DFT results

When an O atom (bonded to 2 Zr at 2.04 to 2.16 Å and 1 Hf at 2.07 Å; 2.4 Å from the defect's centre; 2.9 Å into the orthorhombic Hf0.5Zr0.5O2 from the interface) at an O vacancy (charge 0; 1.8 Å into the orthorhombic Hf0.5Zr0.5O2 from the interface) in a stack of layer of (100)-oriented o-Hf₀.₅Zr₀.₅O₂ with an amorphous SiO₂ underlayer is calculated with HSE06 ΔSCF (remark: atoms' shifts narrowly missed their lab check; one small model of the interface; the alloy is an ordered stand-in), the core-level O 1s binding-energy shift (relative to the mean line inside the orthorhombic Hf0.5Zr0.5O2 without the defect) is -0.35 eV.

We ran r²SCAN+rVV10 on Mg and Sn co-doped wurtzite AlN (12.5% and 12.5% of cation sites, respectively) (cell relaxed to zero stress, single Al₃₆Mg₆Sn₆N₄₈ SQS, all units switched together via the layered hexagonal phase) and found that its V/N_cation at the transition state is 21.08 Å^3, its (c/a)_TS is 1.282 and its theoretical band-gap energy (at the transition state) is 2.19 eV.

When a Zn atom (bonded to 4 O; 3.94 Å from the defect) at interstitial H (charge -1; as a hydroxyl; nearest metals Zn at 2.3 Å, Zn at 2.4 Å, Ga at 2.6 Å, Ga at 2.6 Å and Ga at 2.9 Å) in a-GaZnO (Ga:Zn = 1:2) is calculated with LAK on r²SCAN geometries (remark: such values missed their lab check; a learned potential made the glass; metals trap two of the electrons, and in HSE06 such forms are almost never as stable as charge +1), the electric quadrupole interaction constant C_Q(⁶⁷Zn) is 31.2 MHz.

When free-standing monolayer 1H-WS2 with one S vacancy in the upper face (80-atom periodic supercell) is calculated with r²SCAN+rVV10, the highest filled level relative to the vacuum (upper face) is -5.93 eV and the lowest empty level relative to the vacuum (upper face) is -4.42 eV.

When dissociative electron attachment to gas-phase Zr(SiH₃)Cl₃ producing ZrCl₃⁻ and SiH₃ is calculated with r²SCAN-D4//ωB97X-D3(BJ) (remark: not checked against measurements; a ground state's spin is unsure), the Eth (thermochemical, 0 K) is 0.94 eV.

When lithium tantalum oxide (LiTaO₃) in #161 (LiNbO₃-type crystal, [1̄100] shear loading on (0001), cell otherwise free to relax) is calculated with RPBE (remark: not checked against measurements; the functionals may not fail in the same way; in r2SCAN an instability sets in before the peak), the engineering shear strain γm corresponding to the stress maximum is 11.3 %.

We ran DFT-r2SCAN on a Zn atom (bonded to 4 O; 4.00 Å from the defect) at an O vacancy holding two H (charge 0; as two H on metals; the missing O was bonded to 2 In and 2 Zn; nearest metals Zn at 1.8 Å, In at 2.2 Å, In at 2.4 Å, Zn at 3.0 Å and Ga at 3.4 Å) in a-InGaZnO (In:Ga:Zn = 1:1:2) (remark: not checked against measurements; a learned potential made the glass; with the core hole its sign may differ) and found that its initial-state Zn 1s core-level shift (CLS) from the mean Zn binding energy in the defect-free film is 0.42 eV and its Zn 1s BE shift (initial state only, same atom, defective minus pristine) is 0.06 eV.

When interstitial Zr in monoclinic ZrO₂ in #14 (charge +1, spin 1/2, about C1 symmetry, nucleus: Zr with 7 O at 2.13 to 2.44 Å and 2 Zr at 2.57 to 2.76 Å, part of the defect and with the most spin) is calculated with DFT-HSE06, the Voronoi atomic spin population ρ is 0.338 electrons, the local s-channel spin population (PAW-sphere projection) is 0.028 electrons, the integrated p spin density inside the atomic PAW sphere is 0.008 electrons, the d-orbital spin population in the atom's PAW sphere is 0.203 electrons and the f-electron spin density integrated over the atomic PAW sphere is 0.001 electrons.

We ran r²SCAN+rVV10 on a full inhibitor layer of benzoic acid (bound by PhCOOH → C7H5O2* + ½ H2) on clean (110) surface of tungsten (1.48 nm² surface unit cell, packing density 2.0 molecules/nm²) and found that its surface work function is 4.17 eV.

When the reaction Mo((CH3)3CN)2(N(CH3)2)* → Mo((CH3)3CN)(N(CH3)2)* + (CH3)3CN* on Mo(321) is calculated with harmonic transition-state theory on optB88-vdW//rev-vdW-DF2 (remark: the same calculation in rev-vdW-DF2 missed its lab check on barriers; a ligand is bound by another atom than usual), the log10(k_rev/s⁻¹) at 300 °C, per site at unit coverages is 0.4.

When the gas-phase reaction Sn(iPr)(NMe2)3 + H2O → Sn(iPr)(NMe2)2(OH) + HNMe2 is calculated with ωB97M-V//PBE0-D3(BJ) (remark: not checked against measurements), the ΔH(298 K) of reaction is -27.0 kJ/mol, the reaction Gibbs free energy at 298 K and 1 bar is -38 kJ/mol, the reaction Gibbs free energy at 500 K and 1 bar is -46 kJ/mol and the reaction Gibbs free energy at 700 K and 1 bar is -55 kJ/mol.

When the reaction Si-H* + BCl3 → Si-BCl2* + HCl (ligand exchange on a hydrogen-ended surface) on Si(100)-(2×1), with one H on each dimer atom (1.18 nm² cell) is calculated with RPBE//r²SCAN+rVV10 (remark: not checked against measurements), the adsorption energy before reaction (negative if bound) is 0.20 eV, the overall reaction energy, from separated reactants to separated products is 0.83 eV, the product-complex energy relative to the separated reactants (products adsorbed, not yet desorbed) is 1.01 eV and the product desorption energy is -0.18 eV.

When Al-terminated CsCl-type NiAl(100) with one adsorbed F atom per cell (131 Å² surface cell) is calculated with LAK + Boltzmann transport (remark: the same calculation in r2SCAN missed its lab check on pure metals), the surface diffuseness 1 − p (0 = fully specular) is 0.072, the slope of film resistivity versus inverse thickness per surface, thick-film limit is 0.81 μΩ cm nm, the diffuse surface scattering cross section per defect is 6.7 Å² and the rise in ρd above the clean-surface value, normalised to one defect per nm² is 0.75 μΩ cm nm.

We ran DFT (LDA) on anatase TiO₂ co-doped with 1 Pb substituting for Ti and 2 interstitial H per 8 formula units (space group P2, lowest-energy configuration sampled, fully relaxed at zero pressure, a ≤ b in the parent anatase frame, single domain, strain held fixed, 0 K) (remark: the same calculation in r2SCAN+rVV10 missed its lab check) and found that its mean static dielectric constant ε0 is 31.9, its εs along a is 34.7, its static εr along b is 34.7 and its static dielectric tensor component εcc is 26.2.

When the I2 stacking fault on (0001) in a random wurtzite Al0.833In0.167N alloy (without segregation) is calculated with DFT-r2SCAN, the expansion normal to the fault plane is 0.045 angstrom.

We ran CCSD(T)//ωB97X-D3(BJ) on the gas-phase dissociative electron attachment e⁻ + GaMe3(C2H4) → GaMe3⁻ + C2H4 (remark: not checked against measurements) and found that its Eth (thermochemical, 0 K) is 0.33 eV.

We ran rev-vdW-DF2 on an ordered monolayer of the thiol C4H10S (R-SH → RS* + H*, R = butyl, H* on a surface anion) on clean monoclinic WO₃(001) (surface density 3.69 molecules per nm², 2 in each cell) (remark: this kind of calculation missed its lab check; protons moved, so the layer isn't quite the equation's product) and found that its SAM thickness (uncoated surface's top atom to molecules' top atom, H atoms excluded) is 4.5 angstrom.

When the reaction N-H* + GaMe3 → N-GaMe2* + CH4 (first ligand exchange) on β-phase Si₃N₄(0001) with surface group densities of 6.0 nm⁻² (NH₂) and 6.0 nm⁻² (NH) (1.50 nm² surface cell) is calculated with transition-state theory on HSE06-D3(BJ)//r²SCAN+rVV10 (remark: r2SCAN+rVV10 missed its lab check on barriers), the log10 of the surface reaction rate constant in s⁻¹, starting from the adsorbed state, at 400 °C is 2.9.

When the proton-coupled electron transfer [Co(OH)₂(H₂O)₄]⁺ + e⁻ + H⁺ → [Co(OH)(H₂O)₅]⁺ in water is calculated with r²SCAN-D4/SMD//B3LYP-D4 with no outer waters (remark: the same calculation in ωB97M-V/SMD missed its lab check; the method's mean absolute error on like measurements is 0.26 V), the standard redox potential (vs. SHE) is 1.15 V.

We ran ωB97M-V/SMD//B3LYP-D4 on Si-Si bond oxidation in an aqueous medium with HO₂⁻ as the oxidant (silicon represented by a Si(SiH₃)₂(OH)-SiH₃ cluster) (with 2 extra water molecules treated explicitly, 1 mol L⁻¹ etchant, oxidation via a multistep mechanism) (remark: this method missed its lab check) and found that its electronic energy of the reactant complex relative to the isolated reactants is -71.6 kJ/mol, its Eel(TS1, Si-O formation) − Eel(separated reactants) is -46.7 kJ/mol, its electronic energy change on forming the intermediate adduct from the isolated reactants is -60.0 kJ/mol, its electronic energy of the second transition state relative to the separated reactants (Si-O forms, Si-Si breaks, O-O breaks and H transfer) is -51.1 kJ/mol and its relative electronic energy of the product complex (separated reactants set to zero) is -589.7 kJ/mol.

We ran r²SCAN+rVV10 on MoCl5 adsorbed on a full inhibitor layer of acetylacetone (enol) (bound by Hacac → C5H7O2* + ½ H2; 2.7 per nm²) on clean (111) surface of copper (1.48 nm² supercell) (remark: the inhibitors move aside, over an unknown barrier) and found that its d(Cl_ads–Cu_surf), shortest is 2.40 angstrom, its d(Mo_ads–Cu_surf), shortest is 2.72 angstrom, its height of the precursor Mo atom above the topmost heavy atom of the undisturbed layer is -1.3 angstrom and its net molecular charge in the adsorbed state (Bader partitioning) is -1.53 e.

We ran HISS on a regular Hf-O bond near the interface of amorphous HfO2 on amorphous SiO2 (2.1 Å into the amorphous HfO2 from interface 1, total charge 0, reaction: among the atoms of Hf-O + H2O, a step that breaks Hf-O, Hf-O, Hf-O and O-H and forms Hf-O, Hf-O, Hf-O, Hf-O, Hf-O and O-H) (remark: one path at one site in one model; not checked against measurements) and found that its reaction energy (negative = exothermic) is 1.54 eV.

We ran r²SCAN+rVV10//rev-vdW-DF2 on CH3CH adsorbed on Si-terminated tetragonal MoSi2(112) (remark: the same calculation in rev-vdW-DF2 missed its lab check) and found that its formation energy (reference species: CH₄(g), H₂(g)) is 1.25 eV.

When F₂ on am-InGaZnO₄ with a surface OH concentration of 6.9×10¹⁴ cm⁻² (coverage 0.86 per nm², reacted: split into F (on Ga and Zn) and F (on Ga), 1 F-F bond opened) is calculated with ωB97M-V//r²SCAN+rVV10 (remark: not checked against measurements; one small patch, and a learned potential made the glass; the surface is metastable, as it has a lower form), the energy of reactive adsorption from the gas phase, negative for exothermic adsorption is -3.75 eV.